DFT results

Compound & Symmetry & Case & Theory & Minimum Si–Si nearest-neighbor distance [angstrom] & Closest Si···Cu contact [angstrom] & Closest Si···Al contact [angstrom] & Minimum Cu–Cu nearest-neighbor distance [angstrom] & Closest Cu···Al contact [angstrom] & Minimum Al–Al nearest-neighbor distance [angstrom] \\
\hline
tetragonal intermetallic CuAl$_2$ & I4/mcm & Si randomly substituted for Al, Al-site fraction 9%, overall site fraction 6.2/100 & DFT (PBEsol) & 2.50 & 2.45 & 2.55 & 2.38 & 2.49 & 2.66 \\